DFT results

## clean α-Al₂O₃(0001) slab, surface Al atom (bonded to 3 O, and to O of the adsorbate; 0.3 Å above the adsorbate-free surface's top heavy atom) beside intact adsorbed acetic acid, areal coverage of 0.73 per square nanometer
HSE06 ΔSCF on r²SCAN+rVV10 geometries results
remark: at best metastable, as a reacted form is lower
Al 2p3/2 relative binding energy (substrate line set to zero): -0.09 eV

## pristine NiAl(110), surface Al atom (bonded to 6 Ni and 3 Al, and to Cl of the adsorbate; 0.1 Å above the adsorbate-free surface's top heavy atom; one of 4 alike) beside intact adsorbed SnCl4, areal coverage of 1.08 per square nanometer
RPBE ΔSCF on r²SCAN+rVV10 geometries results
remark: its lab check passed, but had no case like this; partly dissociated, with a bond stretched by over 18%; at best metastable, as a reacted form is lower
Al 2p3/2 relative binding energy (substrate line set to zero): 0.32 eV

## pristine RuAl(110), surface Al atom (bonded to 6 Ru and 4 Al, and to Cl of the adsorbate; 0.1 Å below the adsorbate-free surface's top heavy atom; one of 2 alike) beside reacted InCl3 (split into ClIn (on Ru) and 2 × Cl (on Al and Ru)), areal coverage of 1.00 per square nanometer
r²SCAN ΔSCF on r²SCAN+rVV10 geometries results
remark: its lab check passed, but had no case like this; other products may be lower
Al 2p3/2 relative binding energy (substrate line set to zero): 0.66 eV
initial-state contribution to the Al 2p3/2 core-level shift relative to the substrate peak: 0.79 eV
final-state contribution to the Al 2p3/2 core-level shift relative to the substrate peak: -0.13 eV

## pristine AlN(101̄0), surface Al atom (bonded to 3 N, and to F of the adsorbate; 0.1 Å above the adsorbate-free surface's top heavy atom; Al-N 1.84 to 1.92 Å, Al-adsorbate F 1.68 Å) beside reacted SF6 (split into F3S (on N) and 3 × F (on Al)), areal coverage of 1.08 per square nanometer
r²SCAN ΔSCF on r²SCAN+rVV10 geometries results
remark: its lab check passed, but had no case like this; other products may be lower
Al 2p3/2 relative binding energy (substrate line set to zero): -0.02 eV
initial-state contribution to the Al 2p3/2 core-level shift relative to the substrate peak: -0.45 eV
final-state contribution to the Al 2p3/2 core-level shift relative to the substrate peak: 0.43 eV